Relaxed structures from a DFT study of Fe on B's site in BN (F-43m)

They can include metastable forms, forms that only their symmetry keeps from distorting, and reference structures, such as a clean host or a free molecule. Many lattices were held, and may come from another functional. Learned potentials proposed many of the starting structures, and made any amorphous part.

A supercell with the defect (107 B, 1 Fe and 108 N atoms, charge +1), relaxed in r2SCAN:
216
Lattice="0 10.8294 0 -10.8294 0 0 0 0 10.8294" pbc="T T T"
B -7.212 0 0
B -3.617 0 0
B -5.415 1.808 0
B -1.844 1.844 0.002
B -7.208 3.622 -0.001
B -3.622 3.622 0.001
B 0 3.617 0
B -9.022 5.415 0
B -5.415 5.415 0.001
B -1.808 5.415 0
B -7.208 7.208 0.001
B -3.622 7.208 -0.001
B 0 7.212 0
B -8.986 8.985 0.002
B -5.415 9.022 0
N -6.316 0.903 0.903
N -2.712 0.903 0.903
N -8.103 2.727 0.906
N -4.515 2.71 0.904
N -0.903 2.711 0.903
N -9.926 4.513 0.903
N -6.314 4.516 0.903
N -2.71 4.514 0.904
N -8.12 6.315 0.904
N -4.516 6.313 0.903
N -0.903 6.316 0.903
N -9.926 8.118 0.904
N -6.315 8.119 0.904
N -2.727 8.103 0.906
N -8.118 9.926 0.903
N -4.514 9.926 0.903
N -9.823 1.006 1.007
N -1.005 9.825 1.005
B -5.415 0 1.808
B -1.844 0.001 1.844
B -7.207 1.811 1.81
B -3.617 1.81 1.81
B -0.002 1.844 1.844
B -9.019 3.623 1.81
B -5.414 3.613 1.807
B -1.81 3.617 1.81
B -7.216 5.415 1.807
B -3.613 5.414 1.807
B 0 5.415 1.808
B -9.019 7.212 1.81
B -5.415 7.216 1.807
B -1.81 7.207 1.81
B -10.828 8.986 1.844
B -7.212 9.019 1.81
B -3.623 9.019 1.81
B -8.986 10.827 1.844
N -8.103 0.906 2.727
N -4.515 0.903 2.71
N -0.904 0.903 2.712
N -9.924 2.727 2.727
N -6.314 2.71 2.71
N -2.709 2.709 2.709
N -8.12 4.515 2.71
N -4.513 4.513 2.709
N -0.904 4.514 2.71
N -9.926 6.315 2.71
N -6.317 6.317 2.709
N -2.71 6.314 2.71
N -8.121 8.12 2.709
N -4.515 8.119 2.71
N -0.906 8.103 2.727
N -9.926 9.926 2.712
N -6.315 9.926 2.71
N -2.727 9.924 2.727
B -3.622 0.001 3.621
B 0 0 3.617
B -9.019 1.811 3.623
B -5.414 1.807 3.613
B -1.81 1.81 3.617
B -7.217 3.612 3.612
B -3.612 3.612 3.612
B -0.001 3.622 3.622
B -9.022 5.415 3.613
B -5.415 5.415 3.611
B -1.807 5.414 3.613
B -7.217 7.217 3.612
B -3.612 7.217 3.612
B 0.001 7.208 3.622
B -9.019 9.019 3.617
B -5.415 9.022 3.613
B -1.81 9.019 3.622
B -7.208 10.828 3.622
N -9.926 0.903 4.513
N -6.314 0.903 4.516
N -2.71 0.903 4.515
N -8.12 2.71 4.515
N -4.513 2.709 4.513
N -0.904 2.71 4.515
N -9.926 4.516 4.516
N -6.317 4.513 4.513
N -2.709 4.513 4.513
N -8.121 6.317 4.513
N -4.513 6.316 4.513
N -0.903 6.313 4.516
N -9.926 8.119 4.515
N -6.317 8.121 4.513
N -2.71 8.119 4.515
N -8.12 9.926 4.515
N -4.516 9.926 4.516
N -0.903 9.926 4.513
B -9.022 0 5.415
B -5.415 -0.001 5.415
B -1.808 0 5.415
B -7.216 1.807 5.415
B -3.613 1.807 5.414
B 0 1.808 5.415
B -9.022 3.613 5.415
B -5.415 3.611 5.415
B -1.807 3.613 5.414
B -7.218 5.415 5.415
B -3.611 5.415 5.415
B -0.001 5.415 5.415
B -9.022 7.216 5.414
B -5.415 7.218 5.415
B -1.807 7.216 5.415
B -7.216 9.022 5.414
B -3.613 9.022 5.415
B 0 9.022 5.415
N -8.12 0.903 6.315
N -4.516 0.903 6.314
N -0.904 0.903 6.316
N -9.926 2.71 6.315
N -6.317 2.709 6.317
N -2.71 2.71 6.314
N -8.121 4.513 6.317
N -4.513 4.513 6.317
N -0.903 4.516 6.314
N -9.926 6.313 6.314
N -6.317 6.316 6.317
N -2.709 6.317 6.317
N -8.12 8.119 6.314
N -4.513 8.121 6.317
N -0.904 8.119 6.315
N -9.926 9.926 6.316
N -6.314 9.926 6.314
N -2.71 9.926 6.315
B -7.208 0.001 7.208
B 0 0 7.212
B -9.019 1.81 7.212
B -5.415 1.807 7.216
B -1.81 1.811 7.207
B -7.217 3.612 7.217
B -3.612 3.612 7.217
B 0.001 3.622 7.208
B -9.022 5.414 7.216
B -5.415 5.415 7.218
B -1.807 5.415 7.216
B -7.217 7.217 7.217
B -3.612 7.217 7.217
B -0.001 7.208 7.208
B -9.019 9.019 7.207
B -5.414 9.022 7.216
B -1.81 9.019 7.212
B -3.622 10.828 7.208
N -9.927 0.903 8.118
N -6.315 0.903 8.12
N -2.727 0.906 8.102
N -8.121 2.709 8.121
N -4.515 2.71 8.12
N -0.906 2.727 8.102
N -9.926 4.514 8.12
N -6.317 4.513 8.121
N -2.71 4.515 8.12
N -8.12 6.314 8.12
N -4.513 6.317 8.121
N -0.904 6.315 8.12
N -9.924 8.102 8.103
N -6.314 8.119 8.12
N -2.709 8.12 8.121
N -8.103 9.924 8.102
N -4.515 9.926 8.12
N -0.903 9.926 8.118
B -8.985 0.001 8.985
B -5.415 0 9.022
B -10.828 1.844 8.985
B -7.212 1.81 9.019
B -3.623 1.811 9.019
B -9.019 3.617 9.019
B -5.415 3.613 9.022
B -1.81 3.623 9.019
B -7.216 5.414 9.022
B -3.613 5.415 9.022
B 0 5.415 9.022
B -9.019 7.207 9.019
B -5.414 7.217 9.022
B -1.81 7.212 9.019
B -7.207 9.019 9.019
B -3.617 9.019 9.019
B -0.002 8.985 8.986
B -1.845 10.827 8.986
N -1.007 1.006 9.823
N -9.823 9.822 9.823
N -8.118 0.903 9.926
N -4.514 0.903 9.926
N -9.927 2.711 9.926
N -6.315 2.71 9.926
N -2.727 2.727 9.924
N -8.12 4.514 9.926
N -4.516 4.516 9.926
N -0.903 4.513 9.926
N -9.926 6.316 9.926
N -6.314 6.313 9.926
N -2.71 6.315 9.926
N -8.103 8.102 9.924
N -4.515 8.119 9.926
N -0.904 8.118 9.926
N -6.316 9.926 9.926
N -2.712 9.926 9.926
Fe -10.828 0.002 10.827
B -8.985 1.844 10.828
B -1.844 8.986 10.828
